Calculated properties

According to r²SCAN+rVV10, one N2 molecule in amorphous SiOCN with 11 at.% H (Si₄₀O₄₀N₁₈C₁₀H₁₄ model) (energetically preferred site in one glass model, centered 2.8 Å from the nearest atom of the unperturbed network, closest approach N–H at 2.56 Å) (remark: not checked against measurements; the glass is a bond-switching model; for the intact gas, which may also react with the glass) has a solution energy (relative to the free gas, negative if bound) of -0.30 eV and a change in zero-point energy on dissolution of 0.02 eV.
According to LAK ΔSCF on r²SCAN geometries, a Ga atom (neighbours O at 1.96, 1.97, 2.00 and 2.04 Å; H at 1.63 and 1.78 Å; nearest metal Ga at 2.93 Å; 1.63 Å from the defect) at an O vacancy holding two H (charge 0; as two H on metals; the missing O was bonded to 1 In and 2 Ga; nearest metals Ga at 1.8 Å, In at 2.1 Å, Ga at 2.5 Å, Zn at 3.3 Å and Ga at 3.4 Å) in amorphous indium gallium zinc oxide with an atomic ratio of In:Ga:Zn = 2:3:1 (remark: not checked against measurements; a learned potential made the glass) has an E_B(Ga 2p) − ⟨E_B(Ga 2p, defect-free film)⟩ of -0.59 eV.